Q: What does r²SCAN give for BaPd<sub>2</sub>GaSb (P4/nmm)?
A: The d<sub>NN</sub>(Pd–Ga) is 2.57 Å, the d<sub>NN</sub>(Pd–Sb) is 2.73 Å and the d<sub>NN</sub>(Ba–Pd) is 3.49 Å.

Q: What does r²SCAN give for Sc<sub>4</sub>Ir<sub>2</sub>CuZn (R-3m)?
A: The d<sub>NN</sub>(Sc–Cu) is 2.77 Å, the d<sub>NN</sub>(Sc–Ir) is 2.79 Å and the d<sub>NN</sub>(Sc–Zn) is 2.82 Å.

Q: What does r²SCAN give for Ca<sub>2</sub>CuAuP<sub>2</sub> (P-6m2)?
A: The d<sub>NN</sub>(Au–P) is 2.40 Å, the d<sub>NN</sub>(Cu–P) is 2.40 Å and the d<sub>NN</sub>(Ca–Cu) is 3.09 Å.

Task: estimate the r²SCAN result for Y<sub>4</sub>Fe<sub>4</sub>Al (C2/m).
Answer: distance between nearest iron atoms 2.33 Å, d<sub>NN</sub>(Fe–Al) 2.53 Å and d<sub>NN</sub>(Y–Fe) 2.96 Å

Q: What does r²SCAN give for Ba<sub>3</sub>Au<sub>4</sub>Zn<sub>2</sub> (C2/m)?
A: The d<sub>NN</sub>(Au–Zn) is 2.61 Å and the d<sub>NN</sub>(Ba–Au) is 3.41 Å.

Q: What does r²SCAN give for Sc<sub>3</sub>MgFe<sub>8</sub> (R3m)?
A: The distance between nearest iron atoms is 2.47 Å, the d<sub>NN</sub>(Sc–Fe) is 2.91 Å and the d<sub>NN</sub>(Mg–Fe) is 2.92 Å.

Q: What does r²SCAN+rVV10 give for C<sub>32</sub>H<sub>20</sub>Cu<sub>2</sub>Mo<sub>4</sub>N<sub>4</sub>O<sub>17</sub> (P-1)?
A: The d<sub>NN</sub>(H–C) is 1.08 Å, the d<sub>NN</sub>(C–O) is 1.25 Å, the d<sub>NN</sub>(N–C) is 1.33 Å, the distance between nearest carbon atoms is 1.36 Å, the d<sub>NN</sub>(Mo–O) is 1.70 Å and the d<sub>NN</sub>(Cu–O) is 1.89 Å.

Q: What does r²SCAN+rVV10 give for K3Pu2HfSe6 (C2/m)?
A: The d<sub>NN</sub>(Hf–Se) is 2.72 Å, the d<sub>NN</sub>(Pu–Se) is 2.94 Å and the d<sub>NN</sub>(K–Se) is 3.21 Å.

Task: estimate the r²SCAN+rVV10 result for C<sub>12</sub>H<sub>8</sub>N<sub>2</sub>O<sub>6</sub>U (Cc).
Answer: d<sub>NN</sub>(H–C) 1.08 Å, d<sub>NN</sub>(C–O) 1.22 Å, d<sub>NN</sub>(N–C) 1.34 Å and d<sub>NN</sub>(U–O) 1.77 Å

Q: What does r²SCAN give for Rb<sub>3</sub>AcSb<sub>2</sub>O<sub>6</sub> (P-3m1)?
A: The d<sub>NN</sub>(Sb–O) is 1.94 Å, the d<sub>NN</sub>(Ac–O) is 2.48 Å and the d<sub>NN</sub>(Rb–O) is 3.05 Å.

Task: estimate the r²SCAN result for K<sub>3</sub>Pd<sub>3</sub>P<sub>2</sub> (R-3m).
Answer: d<sub>NN</sub>(Pd–P) 2.34 Å, d<sub>NN</sub>(K–P) 3.30 Å and distance between nearest potassium atoms 3.56 Å

Q: What does r²SCAN give for Sc6Mg2N (Fm-3m)?
A: The d<sub>NN</sub>(Sc–N) is 2.21 Å and the d<sub>NN</sub>(Sc–Mg) is 3.23 Å.